HSE06 gives CsMg2I5 (space group C2) a calculated band gap of 4.60 eV.
rVV10 predicts that CIn4Cl6O (space group R3m) has a calculated band gap of 1.61 eV.